First-principles data

| crystal | symmetry | functional | nearest neighbours (Ge–Ge) [Å] | nearest neighbours (Hf–Ge) [Å] | nearest neighbours (Y–Ge) [Å] |
|---|---|---|---|---|---|
| YHfGe4 | Amm2, no. 38 | r²SCAN | 2.52 | 2.80 | 2.92 |